Computed values

Calculations on CF2O adsorbed on the Mo (110) facet with optB88-vdW//rev-vdW-DF2 (remark: the same calculation in rev-vdW-DF2 missed its lab check; some starts fell apart, so it may be short-lived) yield a ΔE_ads (negative for stable adsorption) of -1.48 eV and an E_form using H2O, CH4, HF and H2 gases as references of 1.20 eV.
With HSE06-D3//r²SCAN+rVV10, we obtain for COS/H/Si0.5Ge0.5(100)-(2×1) with 1 ML H, i.e. one H per surface dimer atom (coverage 0.82 per nm², intact) (remark: not checked against measurements; one random arrangement of the alloy) a binding energy to the surface (negative if bound) of -0.30 eV.
With rev-vdW-DF2, we obtain for SiBr4 on clean C54-TiSi2(001) (coverage 0.64 per nm², intact) (remark: not checked against measurements; partly dissociated, with a bond stretched by over 18%; the thin slab distorts; the surface is metastable, as it has a lower form; at best metastable, as a reacted form is lower in r2SCAN+rVV10) a binding energy to the surface (negative if bound) of -3.12 eV.
With r²SCAN+rVV10, we obtain for H2O adsorbed on amorphous Si2N2O with 1.7 NH2, 3.4 OH and 3.4 NH per nm² (coverage 0.85 per nm², intact) (remark: not checked against measurements; one small patch, and a learned potential made the glass; the surface is metastable, as it has a lower form) a binding energy to the surface (negative if bound) of -0.89 eV.
Calculations on Hf(OEt)4 adsorbed on amorphous SiO2 with 4.1 Si-CH3 per nm² (coverage 0.34 per nm², intact) with ωB97M-V//r²SCAN+rVV10 (remark: not checked against measurements; one small patch, and a learned potential made the glass; counts from the monomer, though the vapour can be largely dimers) yield a binding energy to the surface (negative if bound) of -1.05 eV.
With r²SCAN+rVV10, we obtain for Mo(CO)6 adsorbed on bare NiAl(110) (coverage 1.08 per nm², intact) (remark: this method missed its lab check; at best metastable, as a reacted form is lower in r2SCAN+rVV10) a binding energy to the surface (negative if bound) of -1.02 eV.
With vdW-DF2, we obtain for WCl5 adsorbed on TiN(111), with a full layer of O in the places of the next N (coverage 1.08 per nm², intact) (remark: not checked against measurements; an idealized termination; at best metastable, as a reacted form is lower in r2SCAN+rVV10) a binding energy to the surface (negative if bound) of -0.47 eV.
Calculations on phenol adsorbed on Si(100)-(2×1), with one OH and one H on each dimer, and every OH on the same side of the row (coverage 0.85 per nm², intact) with HSE06-D3//r²SCAN+rVV10 (remark: not checked against measurements) yield a binding energy to the surface (negative if bound) of -0.88 eV.
Calculations on CF3I adsorbed on hydroxylated α-Al2O3(0001), with 15.3 bridging OH per nm² (coverage 0.73 per nm², intact) with r²SCAN+rVV10 (remark: not checked against measurements) yield a binding energy to the surface (negative if bound) of -0.56 eV.
Calculations on H2 on C-precovered Ir(111) (3.9 C/nm²) (1.03 nm² cell) with optB88-vdW//rev-vdW-DF2 (remark: the same calculation in rev-vdW-DF2 missed its lab check on clean surfaces; an adsorbed state may be short-lived; only a state on top of the layer, and a chemisorbed one may have been missed) yield a ΔE_ads (negative for stable adsorption) of -0.06 eV.
Calculations on HI adsorbed on Al/Rh-terminated RhAl(110) with r²SCAN+rVV10//rev-vdW-DF2 (remark: the same calculation in rev-vdW-DF2 missed its lab check; some starts fell apart, so it may be short-lived) yield a ΔE_ads (negative for stable adsorption) of -0.76 eV.
Calculations on CoCp2 adsorbed on Ge(100)-(2×1), with one H on each dimer atom (coverage 0.78 per nm², intact) with r²SCAN+rVV10 (remark: not checked against measurements; the gap nearly closes, so it's sensitive to the cell and method) yield a binding energy to the surface (negative if bound) of -0.52 eV.
Calculations on ZrCl4 on θ = 0.5 ML O (threefold hollows, 2×1) on W(110) (coverage 0.88 per nm², intact) with vdW-DF2 (remark: not checked against measurements; at best metastable, as a reacted form is lower in r2SCAN+rVV10) yield a binding energy to the surface (negative if bound) of -1.12 eV.
With vdW-DF2, we obtain for NH on unpassivated, bare Co(0001) (coverage 1.19 per nm², intact) (remark: the same calculation in r2SCAN+rVV10 missed its lab check) a binding energy to the surface (negative if bound) of -4.06 eV.
Calculations on cyclo[CH2CH2CH2CHCH] adsorbed on Si-terminated NiSi2(111) with r²SCAN+rVV10//rev-vdW-DF2 (remark: the same calculation in rev-vdW-DF2 missed its lab check) yield a ΔE_ads (negative for stable adsorption) of -1.39 eV and an E_f (vs. CH4(g), H2(g)) of 4.04 eV.
Calculations on Al(CH3CH(CH2)CH3)2I adsorbed on Al-terminated γ-TiAl(110) with optB88-vdW//rev-vdW-DF2 (remark: the same calculation in rev-vdW-DF2 missed its lab check; some starts fell apart, so it may be short-lived) yield a ΔE_ads (negative for stable adsorption) of -1.58 eV and a formation energy ΔE_f with respect to solid aluminum and gaseous CH4, HI and H2 of 2.30 eV.
With HSE06-D3//r²SCAN+rVV10, we obtain for acetylacetone (enol) adsorbed on hydroxylated rutile SnO2(110), with 4.7 terminal OH and 4.7 bridging OH per nm² (coverage 0.78 per nm², intact) (remark: not checked against measurements; depends on the slab's thickness) a binding energy to the surface (negative if bound) of -0.79 eV.
Calculations on H2O adsorbed on amorphous Si3N4 with 4.3 F and 4.3 NH per nm² (coverage 0.86 per nm², intact) with RPA@PBEsol//r²SCAN+rVV10 (remark: not checked against measurements; one small patch, and a learned potential made the glass; the surface is metastable, as it has a lower form; at best metastable, as a reacted form is lower in r2SCAN+rVV10) yield a binding energy to the surface (negative if bound) of -0.47 eV.
With RPBE//rev-vdW-DF2, we obtain for SiH3N(CH3)2 on Si-terminated CoSi2(111) with 16.1 preadsorbed Si atoms per nm² (1.12 nm² cell) (remark: the same calculation in rev-vdW-DF2 missed its lab check on clean surfaces) a ΔE_ads (negative for stable adsorption) of 0.38 eV and a change in E_ads with respect to the pristine surface (positive = less strongly bound) of 0.31 eV.
Calculations on CH3 on I-precovered Ru(0001) (5.9 I/nm²) (1.02 nm² cell) with r²SCAN+rVV10//rev-vdW-DF2 (remark: the same calculation in rev-vdW-DF2 missed its lab check on clean surfaces) yield a ΔE_ads (negative for stable adsorption) of -1.99 eV and a change in E_ads with respect to the pristine surface (positive = less strongly bound) of 0.47 eV.
With rev-vdW-DF2//r²SCAN+rVV10, we obtain for AlMe2Cl adsorbed on 4H-SiC(0001), with one H on each top Si atom (coverage 1.02 per nm², intact) (remark: not checked against measurements; counts from the monomer, though the vapour can be largely dimers) a binding energy to the surface (negative if bound) of -0.37 eV.
With HSE06-D3//r²SCAN+rVV10, we obtain for AlCl3 adsorbed on GaN(10-10), with one NH2 on each top Ga and one H on each top N (coverage 1.01 per nm², intact) (remark: not checked against measurements; counts from the monomer, though the vapour can be largely dimers) a binding energy to the surface (negative if bound) of -3.00 eV.
With rev-vdW-DF2, we obtain for HfCl4 adsorbed on bare θ-TaN(0001), ending in Ta (coverage 1.12 per nm², intact) (remark: the same calculation in r2SCAN+rVV10 missed its lab check; partly dissociated, with a bond stretched by over 18%; the surface is metastable, as it has a lower form; at best metastable, as a reacted form is lower in r2SCAN+rVV10) a binding energy to the surface (negative if bound) of -3.24 eV.
With r²SCAN+rVV10//rev-vdW-DF2, we obtain for AlH(CH3)Br adsorbed on Al-terminated Al3Ti(110) (remark: the same calculation in rev-vdW-DF2 missed its lab check) a ΔE_ads (negative for stable adsorption) of -2.02 eV and a formation energy ΔE_f with respect to solid aluminum and gaseous HBr, CH4 and H2 of -1.97 eV.
With optB88-vdW//rev-vdW-DF2, we obtain for CH4/t-MoSi2(112) (Si-terminated) (remark: the same calculation in rev-vdW-DF2 missed its lab check) a ΔE_ads (negative for stable adsorption) of -0.18 eV.
Calculations on adsorbed cyclic CH(SiH3)CHCHCHCH on the Si-terminated RhSi(011) surface (MnP structure type, lattice parameters b < a < c) with RPBE//rev-vdW-DF2 (remark: the same calculation in rev-vdW-DF2 missed its lab check; a pose with a barely broken bond is lower; some starts fell apart, so it may be short-lived) yield a ΔE_ads (negative for stable adsorption) of -0.18 eV and a formation energy referenced to gas-phase SiH4, CH4 and H2 of 6.49 eV.
With HSE06-D3//r²SCAN+rVV10, we obtain for SiCl4 on AlN(0001) with 0.75 F per top Al atom (coverage 1.00 per nm², intact) (remark: not checked against measurements; the slab has an unscreened polarization field; at best metastable, as a reacted form is lower in r2SCAN+rVV10; a bond of the surface opens) a binding energy to the surface (negative if bound) of -1.69 eV.
Calculations on iPrOH adsorbed on amorphous InGaZnO4 with 6.9 OH per nm² (coverage 0.86 per nm², intact) with RPBE-D3//r²SCAN+rVV10 (remark: not checked against measurements; one small patch, and a learned potential made the glass; the surface is metastable, as it has a lower form) yield a binding energy to the surface (negative if bound) of -0.84 eV.
Calculations on Ga(NMe2)3 adsorbed on hydroxylated wurtzite ZnO(0001), with 5.6 bridging OH per nm² (coverage 0.92 per nm², intact) with rev-vdW-DF2//r²SCAN+rVV10 (remark: not checked against measurements; the slab has an unscreened polarization field; counts from the monomer, though the vapour can be largely dimers; a bond of the surface opens) yield a binding energy to the surface (negative if bound) of -3.11 eV.
With rev-vdW-DF2, we obtain for acetylacetone (enol) adsorbed on bare Pt(111) (coverage 0.94 per nm², intact) (remark: the same calculation in r2SCAN+rVV10 missed its lab check) a binding energy to the surface (negative if bound) of -1.15 eV.
Calculations on PH3 adsorbed on aminated monoclinic HfO2(001), with 3.8 bridging NH2 and 3.8 bridging OH per nm² (coverage 0.95 per nm², intact) with r²SCAN+rVV10 (remark: not checked against measurements; the surface is metastable, as it has a lower form) yield a binding energy to the surface (negative if bound) of -0.51 eV.
Calculations on H2O on clean TaC(100) (coverage 0.78 per nm², intact) with r²SCAN+rVV10 (remark: this method missed its lab check) yield a binding energy to the surface (negative if bound) of -0.85 eV.